r²SCAN run on YMg4Cu (Cmmm) finished: ρel-ph (T = 300 K, lowest-resistivity direction) = 15.68 μΩ-cm
PBEsol run on MnFe3Co4 (Im-3m) finished: ρel-ph (T = 300 K, lowest-resistivity direction) = 4.06 μΩ-cm, mean spin polarization of the phonon-limited electrical conductivity = 85 %, absolute value of the average spin polarisation of the phonon-limited current = 85 %, maximum current spin polarization in any direction (electron–phonon scattering only) = 85 %
r²SCAN run on Ba5ZrNb3O13 (I4mm), spin-orbit: if heavy finished: ρel-ph (T = 300 K, lowest-resistivity direction) = 20.35 μΩ-cm, ratio of the largest to the smallest principal resistivity = 19.70, phonon contribution to the resistivity at 77 K from Ziman's formula with the r2SCAN functional and any spin-orbit coupling (SOC) correction = 2.00 μΩ-cm, (1/ρ)(dρ/dT) of the phonon-limited resistivity at 300 K in r2SCAN with any SOC correction = 0.473 % per K, r2SCAN Drude scattering time τ of electrons at 300 K, including any SOC correction = 18.3 fs, Drude plasma energy at the r2SCAN level, with any correction for the spin-orbit interaction = 3.00 eV
r²SCAN run on NbMo4Ge10 (I4/mmm), spin-orbit: if heavy finished: ρel-ph (T = 300 K, lowest-resistivity direction) = 22.35 μΩ-cm, ratio of the largest to the smallest principal resistivity = 2.73, phonon contribution to the resistivity at 77 K from Ziman's formula with the r2SCAN functional and any spin-orbit coupling (SOC) correction = 3.46 μΩ-cm, (1/ρ)(dρ/dT) of the phonon-limited resistivity at 300 K in r2SCAN with any SOC correction = 0.376 % per K, r2SCAN Drude scattering time τ of electrons at 300 K, including any SOC correction = 23.9 fs, Drude plasma energy at the r2SCAN level, with any correction for the spin-orbit interaction = 2.69 eV
PBEsol run on Fe2Al (P-3m1) finished: ρel-ph (T = 300 K, lowest-resistivity direction) = 7.30 μΩ-cm, mean spin polarization of the phonon-limited electrical conductivity = 66 %, absolute value of the average spin polarisation of the phonon-limited current = 66 %, maximum current spin polarization in any direction (electron–phonon scattering only) = 71 %
r²SCAN run on YCu2Zn (P63/mmc) finished: ρel-ph (T = 300 K, lowest-resistivity direction) = 19.79 μΩ-cm, ratio of the largest to the smallest principal resistivity = 2.11, phonon-limited resistivity at 77 K from the Ziman formula (r2SCAN) = 4.47 μΩ-cm, r2SCAN phonon-limited TCR at 300 K = 0.351 % per K, r2SCAN Drude scattering time τ at 300 K = 6.6 fs, r2SCAN plasma frequency = 5.58 eV
r²SCAN run on NbMo7AsSe (P4mm), spin-orbit: if heavy finished: ρel-ph (T = 300 K, lowest-resistivity direction) = 28.68 μΩ-cm, ratio of the largest to the smallest principal resistivity = 15.02, phonon contribution to the resistivity at 77 K from Ziman's formula with the r2SCAN functional and any spin-orbit coupling (SOC) correction = 6.45 μΩ-cm, (1/ρ)(dρ/dT) of the phonon-limited resistivity at 300 K in r2SCAN with any SOC correction = 0.363 % per K, r2SCAN Drude scattering time τ of electrons at 300 K, including any SOC correction = 7.3 fs, Drude plasma energy at the r2SCAN level, with any correction for the spin-orbit interaction = 4.02 eV
PBEsol run on CaNiH3 (Pm-3m) finished: ρel-ph (T = 300 K, lowest-resistivity direction) = 2.55 μΩ-cm, ratio of the largest to the smallest principal resistivity = 1.00, phonon-limited electrical resistivity at 77 K from the Ziman formula = 0.13 μΩ-cm, phonon-limited temperature coefficient of resistivity α (300 K) = 0.767 % per K, Drude transport lifetime τtr at T = 300 K = 69.9 fs, plasma frequency (PBEsol) = 5.24 eV
PBEsol run on Sc4AsSe3 (P63/mmc) finished: ρel-ph (T = 300 K, lowest-resistivity direction) = 24.73 μΩ-cm, ratio of the largest to the smallest principal resistivity = 2.53, phonon-limited electrical resistivity at 77 K from the Ziman formula = 4.21 μΩ-cm, phonon-limited temperature coefficient of resistivity α (300 K) = 0.372 % per K, Drude transport lifetime τtr at T = 300 K = 15.0 fs, plasma frequency (PBEsol) = 3.24 eV
r²SCAN run on Na2YO2 (P-3m1), spin-orbit: if heavy finished: ρel-ph (T = 300 K, lowest-resistivity direction) = 4.36 μΩ-cm, ratio of the largest to the smallest principal resistivity = 574.69, phonon contribution to the resistivity at 77 K from Ziman's formula with the r2SCAN functional and any spin-orbit coupling (SOC) correction = 0.75 μΩ-cm, (1/ρ)(dρ/dT) of the phonon-limited resistivity at 300 K in r2SCAN with any SOC correction = 0.392 % per K, r2SCAN Drude scattering time τ of electrons at 300 K, including any SOC correction = 77.6 fs, Drude plasma energy at the r2SCAN level, with any correction for the spin-orbit interaction = 3.11 eV
PBEsol run on Mn3CoB4 (Cmc21) finished: ρel-ph (T = 300 K, lowest-resistivity direction) = 107.85 μΩ-cm, mean spin polarization of the phonon-limited electrical conductivity = 37 %, absolute value of the average spin polarisation of the phonon-limited current = 37 %, maximum current spin polarization in any direction (electron–phonon scattering only) = 53 %
PBEsol run on ScCuAl4 (P4/mmm) finished: ρel-ph (T = 300 K, lowest-resistivity direction) = 8.42 μΩ-cm, ratio of the largest to the smallest principal resistivity = 2.70, phonon-limited electrical resistivity at 77 K from the Ziman formula = 1.19 μΩ-cm, phonon-limited temperature coefficient of resistivity α (300 K) = 0.391 % per K, Drude transport lifetime τtr at T = 300 K = 20.1 fs, plasma frequency (PBEsol) = 4.77 eV
PBEsol run on KNaTaWO6 (R3m) finished: ρel-ph (T = 300 K, lowest-resistivity direction) = 14.33 μΩ-cm, ratio of the largest to the smallest principal resistivity = 2.40, phonon-limited electrical resistivity at 77 K from the Ziman formula = 1.17 μΩ-cm, phonon-limited temperature coefficient of resistivity α (300 K) = 0.494 % per K, Drude transport lifetime τtr at T = 300 K = 24.0 fs, plasma frequency (PBEsol) = 3.38 eV
r²SCAN run on Pd3Zn2 (Cmmm), spin-orbit: if heavy finished: ρel-ph (T = 300 K, lowest-resistivity direction) = 7.06 μΩ-cm, ratio of the largest to the smallest principal resistivity = 1.71, phonon contribution to the resistivity at 77 K from Ziman's formula with the r2SCAN functional and any spin-orbit coupling (SOC) correction = 1.85 μΩ-cm, (1/ρ)(dρ/dT) of the phonon-limited resistivity at 300 K in r2SCAN with any SOC correction = 0.348 % per K, r2SCAN Drude scattering time τ of electrons at 300 K, including any SOC correction = 20.5 fs, Drude plasma energy at the r2SCAN level, with any correction for the spin-orbit interaction = 5.05 eV
r²SCAN run on Zr2N (P42/mnm), spin-orbit: if heavy finished: ρel-ph (T = 300 K, lowest-resistivity direction) = 15.55 μΩ-cm, ratio of the largest to the smallest principal resistivity = 2.81, phonon contribution to the resistivity at 77 K from Ziman's formula with the r2SCAN functional and any spin-orbit coupling (SOC) correction = 2.68 μΩ-cm, (1/ρ)(dρ/dT) of the phonon-limited resistivity at 300 K in r2SCAN with any SOC correction = 0.420 % per K, r2SCAN Drude scattering time τ of electrons at 300 K, including any SOC correction = 11.3 fs, Drude plasma energy at the r2SCAN level, with any correction for the spin-orbit interaction = 3.98 eV
r²SCAN run on Ni3Ga2Ge (P6/mmm), spin-orbit: if heavy finished: ρel-ph (T = 300 K, lowest-resistivity direction) = 4.90 μΩ-cm, ratio of the largest to the smallest principal resistivity = 4.42, phonon contribution to the resistivity at 77 K from Ziman's formula with the r2SCAN functional and any spin-orbit coupling (SOC) correction = 1.52 μΩ-cm, (1/ρ)(dρ/dT) of the phonon-limited resistivity at 300 K in r2SCAN with any SOC correction = 0.366 % per K, r2SCAN Drude scattering time τ of electrons at 300 K, including any SOC correction = 16.0 fs, Drude plasma energy at the r2SCAN level, with any correction for the spin-orbit interaction = 5.50 eV
r²SCAN run on Sc2GeSe2 (P4/nmm), spin-orbit: if heavy finished: ρel-ph (T = 300 K, lowest-resistivity direction) = 14.46 μΩ-cm, ratio of the largest to the smallest principal resistivity = 695.44, phonon contribution to the resistivity at 77 K from Ziman's formula with the r2SCAN functional and any spin-orbit coupling (SOC) correction = 3.24 μΩ-cm, (1/ρ)(dρ/dT) of the phonon-limited resistivity at 300 K in r2SCAN with any SOC correction = 0.365 % per K, r2SCAN Drude scattering time τ of electrons at 300 K, including any SOC correction = 12.6 fs, Drude plasma energy at the r2SCAN level, with any correction for the spin-orbit interaction = 4.24 eV
r²SCAN run on CaGe (Cmcm), spin-orbit: if heavy finished: ρel-ph (T = 300 K, lowest-resistivity direction) = 24.71 μΩ-cm, ratio of the largest to the smallest principal resistivity = 2.93, phonon contribution to the resistivity at 77 K from Ziman's formula with the r2SCAN functional and any spin-orbit coupling (SOC) correction = 5.51 μΩ-cm, (1/ρ)(dρ/dT) of the phonon-limited resistivity at 300 K in r2SCAN with any SOC correction = 0.362 % per K, r2SCAN Drude scattering time τ of electrons at 300 K, including any SOC correction = 15.4 fs, Drude plasma energy at the r2SCAN level, with any correction for the spin-orbit interaction = 2.97 eV
PBEsol run on Fe5Co7Si4 (P-43m) finished: ρel-ph (T = 300 K, lowest-resistivity direction) = 8.64 μΩ-cm, mean spin polarization of the phonon-limited electrical conductivity = 87 %, absolute value of the average spin polarisation of the phonon-limited current = 87 %, maximum current spin polarization in any direction (electron–phonon scattering only) = 87 %
r²SCAN run on Zr4Si7 (P-4m2) finished: ρel-ph (T = 300 K, lowest-resistivity direction) = 24.22 μΩ-cm, ratio of the largest to the smallest principal resistivity = 7.58, phonon-limited resistivity at 77 K from the Ziman formula (r2SCAN) = 2.90 μΩ-cm, r2SCAN phonon-limited TCR at 300 K = 0.409 % per K, r2SCAN Drude scattering time τ at 300 K = 19.0 fs, r2SCAN plasma frequency = 2.75 eV
r²SCAN run on MgTi2ZnAl4 (Pmmm), spin-orbit: if heavy finished: ρel-ph (T = 300 K, lowest-resistivity direction) = 8.13 μΩ-cm, ratio of the largest to the smallest principal resistivity = 1.95, phonon contribution to the resistivity at 77 K from Ziman's formula with the r2SCAN functional and any spin-orbit coupling (SOC) correction = 0.85 μΩ-cm, (1/ρ)(dρ/dT) of the phonon-limited resistivity at 300 K in r2SCAN with any SOC correction = 0.405 % per K, r2SCAN Drude scattering time τ of electrons at 300 K, including any SOC correction = 25.9 fs, Drude plasma energy at the r2SCAN level, with any correction for the spin-orbit interaction = 4.33 eV
PBEsol run on MnAu (P4/mmm) finished: ρel-ph (T = 300 K, lowest-resistivity direction) = 18.68 μΩ-cm, absolute value of the average spin polarisation of the phonon-limited current = 0.00 %, maximum current spin polarization in any direction (electron–phonon scattering only) = 0.00 %
PBEsol run on Ti2InC (P63/mmc) finished: ρel-ph (T = 300 K, lowest-resistivity direction) = 8.35 μΩ-cm, ratio of the largest to the smallest principal resistivity = 4.71, phonon-limited electrical resistivity at 77 K from the Ziman formula = 1.01 μΩ-cm, phonon-limited temperature coefficient of resistivity α (300 K) = 0.430 % per K, Drude transport lifetime τtr at T = 300 K = 34.3 fs, plasma frequency (PBEsol) = 3.55 eV
PBEsol run on Ca2PtInGaAs3 (P3m1) finished: ρel-ph (T = 300 K, lowest-resistivity direction) = 127.54 μΩ-cm, ratio of the largest to the smallest principal resistivity = 7.56, phonon-limited electrical resistivity at 77 K from the Ziman formula = 40.84 μΩ-cm, phonon-limited temperature coefficient of resistivity α (300 K) = 0.341 % per K, Drude transport lifetime τtr at T = 300 K = 4.1 fs, plasma frequency (PBEsol) = 2.59 eV
r²SCAN run on CoGe (cobalt monogermanide) (P-62m), spin-orbit: if heavy finished: ρel-ph (T = 300 K, lowest-resistivity direction) = 2.33 μΩ-cm, ratio of the largest to the smallest principal resistivity = 23.07, phonon contribution to the resistivity at 77 K from Ziman's formula with the r2SCAN functional and any spin-orbit coupling (SOC) correction = 0.90 μΩ-cm, (1/ρ)(dρ/dT) of the phonon-limited resistivity at 300 K in r2SCAN with any SOC correction = 0.371 % per K, r2SCAN Drude scattering time τ of electrons at 300 K, including any SOC correction = 30.2 fs, Drude plasma energy at the r2SCAN level, with any correction for the spin-orbit interaction = 5.01 eV
r²SCAN run on YZrB4 (P6/mmm), spin-orbit: if heavy finished: ρel-ph (T = 300 K, lowest-resistivity direction) = 8.49 μΩ-cm, ratio of the largest to the smallest principal resistivity = 1.32, phonon contribution to the resistivity at 77 K from Ziman's formula with the r2SCAN functional and any spin-orbit coupling (SOC) correction = 0.49 μΩ-cm, (1/ρ)(dρ/dT) of the phonon-limited resistivity at 300 K in r2SCAN with any SOC correction = 0.507 % per K, r2SCAN Drude scattering time τ of electrons at 300 K, including any SOC correction = 19.2 fs, Drude plasma energy at the r2SCAN level, with any correction for the spin-orbit interaction = 5.25 eV
PBEsol run on Sc6RhN4 (I4/mmm) finished: ρel-ph (T = 300 K, lowest-resistivity direction) = 11.00 μΩ-cm, ratio of the largest to the smallest principal resistivity = 16.71, phonon-limited electrical resistivity at 77 K from the Ziman formula = 1.20 μΩ-cm, phonon-limited temperature coefficient of resistivity α (300 K) = 0.462 % per K, Drude transport lifetime τtr at T = 300 K = 28.6 fs, plasma frequency (PBEsol) = 3.27 eV
r²SCAN run on Mg2Ni9Ga8 (P6/mmm) finished: ρel-ph (T = 300 K, lowest-resistivity direction) = 3.90 μΩ-cm
PBEsol run on vanadium aluminium carbide MAX phase (P63/mmc) finished: ρel-ph (T = 300 K, lowest-resistivity direction) = 12.16 μΩ-cm, ratio of the largest to the smallest principal resistivity = 4.01, phonon-limited electrical resistivity at 77 K from the Ziman formula = 0.88 μΩ-cm, phonon-limited temperature coefficient of resistivity α (300 K) = 0.461 % per K, Drude transport lifetime τtr at T = 300 K = 19.0 fs, plasma frequency (PBEsol) = 3.99 eV
PBEsol run on MgCu2Ge (Cmcm) finished: ρel-ph (T = 300 K, lowest-resistivity direction) = 7.43 μΩ-cm, ratio of the largest to the smallest principal resistivity = 3.53, phonon-limited electrical resistivity at 77 K from the Ziman formula = 2.03 μΩ-cm, phonon-limited temperature coefficient of resistivity α (300 K) = 0.354 % per K, Drude transport lifetime τtr at T = 300 K = 12.0 fs, plasma frequency (PBEsol) = 6.06 eV
r²SCAN run on KZr5N6 (P-3m1) finished: ρel-ph (T = 300 K, lowest-resistivity direction) = 45.55 μΩ-cm, ratio of the largest to the smallest principal resistivity = 77.16, phonon-limited resistivity at 77 K from the Ziman formula (r2SCAN) = 7.49 μΩ-cm, r2SCAN phonon-limited TCR at 300 K = 0.411 % per K, r2SCAN Drude scattering time τ at 300 K = 3.8 fs, r2SCAN plasma frequency = 4.35 eV
r²SCAN run on Ni3Ga2Al (P-6m2), spin-orbit: if heavy finished: ρel-ph (T = 300 K, lowest-resistivity direction) = 2.73 μΩ-cm, ratio of the largest to the smallest principal resistivity = 9.33, phonon contribution to the resistivity at 77 K from Ziman's formula with the r2SCAN functional and any spin-orbit coupling (SOC) correction = 0.82 μΩ-cm, (1/ρ)(dρ/dT) of the phonon-limited resistivity at 300 K in r2SCAN with any SOC correction = 0.379 % per K, r2SCAN Drude scattering time τ of electrons at 300 K, including any SOC correction = 23.5 fs, Drude plasma energy at the r2SCAN level, with any correction for the spin-orbit interaction = 5.56 eV